Calculated properties

[r2SCAN] LiSi2O2(AsO4) in C2/c, monoclinic: number of electrons in occupied 2p states per O atom = 5.1, O 2p-band center vs. VBM (occupied states) = -3.74 eV
[r2SCAN] AgAsTeO6 in P-31c, trigonal: number of electrons in occupied 4d states per Ag atom = 9.9, Ag 4d-band center vs. VBM (occupied states) = -1.03 eV, number of electrons in occupied 4s states per As atom = 0.7, As 4s-band center vs. VBM (occupied states) = -11.14 eV, number of electrons in occupied 4p states per As atom = 1.2, As 4p-band center vs. VBM (occupied states) = -6.93 eV
[r2SCAN] WCoP in P21/m: number of electrons in occupied 5d states per W atom = 5.3, mean energy of the filled tungsten 5d states measured from the Fermi level = -3.48 eV, number of electrons in occupied 3d states per Co atom = 7.9, mean energy of the filled cobalt 3d states measured from the Fermi level = -2.53 eV, number of electrons in occupied 3p states per P atom = 3.5, mean energy of the filled phosphorus 3p states measured from the Fermi level = -6.25 eV
[r2SCAN] Ag5Au6Bi in Immm, orthorhombic: number of electrons in occupied 6p states per Bi atom = 3.5, mean energy of the filled bismuth 6p states measured from the Fermi level = -3.87 eV
[r²SCAN+rVV10] Ni2Te in P-3m1, trigonal: number of electrons in occupied 3d states per Ni atom = 8.9, mean energy of the filled nickel 3d states measured from the Fermi level = -1.95 eV, number of electrons in occupied 5s states per Te atom = 1.8, mean energy of the filled tellurium 5s states measured from the Fermi level = -12.29 eV, number of electrons in occupied 5p states per Te atom = 4.3, mean energy of the filled tellurium 5p states measured from the Fermi level = -4.34 eV
[r2SCAN] La2Ni4Ge3Sb in P-4m2, tetragonal: number of electrons in occupied 5d states per La atom = 2.3, mean energy of the filled lanthanum 5d states measured from the Fermi level = -2.83 eV, number of electrons in occupied 4f states per La atom = 0.2, mean energy of the filled lanthanum 4f states measured from the Fermi level = -1.85 eV, number of electrons in occupied 3d states per Ni atom = 8.9, mean energy of the filled nickel 3d states measured from the Fermi level = -1.96 eV
[r2SCAN] LaNiAl4 in Cmcm, orthorhombic: number of electrons in occupied 3p states per Al atom = 2.1, mean energy of the filled aluminum 3p states measured from the Fermi level = -3.26 eV
[r2SCAN] Pd5InS in P4/mmm, tetragonal: number of electrons in occupied 3p states per S atom = 4.4, mean energy of the filled sulfur 3p states measured from the Fermi level = -6.03 eV
[r2SCAN] Zr3RhGa5 in P-62m: number of electrons in occupied 4d states per Zr atom = 3.0, mean energy of the filled zirconium 4d states measured from the Fermi level = -2.49 eV, number of electrons in occupied 4d states per Rh atom = 8.3, mean energy of the filled rhodium 4d states measured from the Fermi level = -3.33 eV, number of electrons in occupied 4s states per Ga atom = 1.0, mean energy of the filled gallium 4s states measured from the Fermi level = -7.63 eV
[r2SCAN] Y2Ag5 in Ibam: number of electrons in occupied 4d states per Y atom = 2.1, mean energy of the filled yttrium 4d states measured from the Fermi level = -2.09 eV, number of electrons in occupied 4d states per Ag atom = 9.8, mean energy of the filled silver 4d states measured from the Fermi level = -5.13 eV
[r2SCAN] YTa2N4 in Cmcm, orthorhombic: number of electrons in occupied 4d states per Y atom = 1.4, mean energy of the filled yttrium 4d states measured from the Fermi level = -4.79 eV, number of electrons in occupied 5d states per Ta atom = 2.8, mean energy of the filled tantalum 5d states measured from the Fermi level = -5.40 eV, number of electrons in occupied 2p states per N atom = 4.1, mean energy of the filled nitrogen 2p states measured from the Fermi level = -4.83 eV
[r²SCAN+rVV10] RbLi2TlBr6 in R3: number of electrons in occupied 4p states per Rb atom = 6.0, Rb 4p-band center vs. VBM (occupied states) = -8.94 eV, number of electrons in occupied 6s states per Tl atom = 1.2, Tl 6s-band center vs. VBM (occupied states) = -5.31 eV, number of electrons in occupied 6p states per Tl atom = 1.4, number of electrons in occupied 4p states per Br atom = 5.5